Computed values

Formula, Space group, Case, Functional, Remark, Result
Ge (germanium), P6_3/mmc, "Ti on Ge's site at the I3 (T2) stacking fault on (0001), charge q = 0, vs. the same site in the bulk crystal", r²SCAN (VASP), not checked against measurements, "site energy ΔE in a hexagonal (ABA) stacking environment, 1.2 Å from the central plane of the planar defect 0.089 eV; E_site at d = 2.1 Å from the fault center (cubic layer) 0.127 eV; E_site at d = 4.5 Å from the fault center (cubic layer) 0.124 eV; site energy ΔE in a hexagonal (ABA) stacking environment, 5.3 Å from the central plane of the planar defect 0.073 eV; site energy ΔE in a hexagonal (ABA) stacking environment, 11.1 Å from the central plane of the planar defect -0.001 eV"
gaseous SOF2⁺, -, "doublet, cation of: thionyl fluoride", ωB97X-D3(BJ), -, distance between the sulfur and oxygen atoms 1.417 angstrom; central atom–ligand distance d(S–F) 1.509 angstrom; bond angle ∠(F–S–F) 100 °; ∠F–S–O 114 °
hydroxyl-terminated hexagonal La2O3(0001) with a surface OH density of 10.0 nm⁻², -, "C atom (in C2H5S; bonded to 3 H and C) of reacted EtSH (split into C2H5S (on La) and H (on O)), adsorption density 0.83 nm⁻²", HSE06 ΔSCF on r²SCAN+rVV10 geometries, "its lab check passed, but had no case like this; one of several forms of this termination; the surface is metastable, as it has a lower form; other products may be lower; a little less sure, as it converged slowly", BE(C 1s) relative to E_vac of the surface prior to adsorption (single-line experimental calibration) 288.84 eV
"hydroxylated monoclinic ZrO2(-111), with 4.5 bridging OH per nm²", -, "surface Zr atom (bonded to 7 O, and to F of the adsorbate; 0.9 Å below the adsorbate-free surface's top heavy atom) beside reacted XeF2 (split into Xe (with no bond to the surface) and 2 × F (on Zr)), coverage 0.75 per nm²", PBEsol ΔSCF on r²SCAN+rVV10 geometries, "its lab check passed, but had no case like this; its calibration, in a metal, may not carry over; other products may be lower; less sure for a transition metal in a compound", BE(Zr 3d5/2) relative to E_vac of the surface prior to adsorption (single-line experimental calibration) 186.08 eV
CH2CHOH adsorbed on Ni(111), -, -, detailed balance with unit sticking on r²SCAN+rVV10//rev-vdW-DF2, the same calculation in rev-vdW-DF2 missed its lab check on binding energies, log10 of the desorption rate constant in s⁻¹ at 200 °C 4.2; log10 of the desorption rate constant in s⁻¹ at 300 °C 6.4; log10 of the desorption rate constant in s⁻¹ at 400 °C 8.0
splitting of chemisorbed SiFI2 into adsorbed SiI2 and a fluorine adatom on Si-terminated NbSi2(10-12), -, -, optB88-vdW//rev-vdW-DF2, not checked against measurements; the surface itself rearranges, reaction energy with each species adsorbed separately 0.17 eV
alpha-aluminum oxide, R-3c, "O–O defect pair (O(i)–O(i)), charge +2, spin 1, about C1 symmetry, nucleus: Al with 6 O at 1.83 to 2.00 Å, 1.86 Å from the atom with the most spin", r²SCAN on HSE06 geometries, the isotropic part lacks core polarization, a_iso(²⁷Al) -8.69 MHz; ²⁷Al dipolar hyperfine coupling b (A∥ = a_iso + 2b) 0.57 MHz
Si4O5N2 in the amorphous state, -, "one triplet O2 molecule, bottleneck of one supercell, Si6N1O5 ring, centered 2.01 Å from the nearest atom of the pristine host, shortest guest–host distance 2.48 Å for O···O", r²SCAN+rVV10, a learned potential made the glass; the search can miss sites where the gas takes an electron or reacts, "length of the diffusive jump over the energy barrier 7.1 angstrom; greatest start-to-end displacement of an atom of the glass matrix in the activated hop 0.1 angstrom; Em of that single hop from its higher-energy site (coarser settings) 1.32 eV; hopping barrier for that one jump from its deeper minimum, using coarser settings 1.50 eV"
"GaN, layered hexagonal, buckling suppressed by constraint, Sc dopant on 66.7% of cation sites", -, "relaxed lattice parameters and positions (zero stress), one Sc32Ga16N48 SQS, no configurational averaging", r²SCAN+rVV10, -, average QTAIM atomic charge of Sc 1.89 e; average QTAIM atomic charge of Ga 1.64 e; average QTAIM atomic charge of N -1.81 e
"Mo(110), with half a layer of O in threefold hollows (2×1), after adsorbing 3.6 F per nm²", -, "removal of one surface atom as Mo(g), 1.12 nm² cell", rev-vdW-DF2//r²SCAN+rVV10, not checked against measurements; an upper bound, "energy of removal at the most favourable site found, using surface ligands where any are needed 8.34 eV"
amorphous In-Zn oxide (In:Zn = 1:3), -, "In atom (neighbours O at 2.04, 2.07, 2.08 and 2.10 Å; nearest metal Zn at 3.10 Å; 2.45 Å from the defect) at an O vacancy (charge +1; the missing O was bonded to 2 In and 2 Zn; nearest metals Zn at 1.8 Å, Zn at 2.3 Å, In at 2.4 Å, In at 2.6 Å and Zn at 2.8 Å)", LAK on r²SCAN geometries, a learned potential made the glass; it may ionize in a larger cell; this form is never the stable one in HSE06, integrated s spin density within the atom's PAW sphere 0.004 electrons; p-electron spin moment of the atom within its PAW sphere -0.001 electrons; local d spin magnetization in the PAW sphere 0.002 electrons
"In-Ga-Zn oxide (amorphous, 1:1:2 metal atomic ratio)", -, "O atom (bonded to 2 Ga and 1 Zn at 1.82 to 1.99 Å), defect-free, melt-quenched sample 2", r2SCAN meta-GGA, such values missed their lab check; a learned potential made the glass, ¹⁷O quadrupole coupling C_Q (eQV_zz/h) 5.58 MHz; quadrupolar asymmetry parameter ηQ 0.38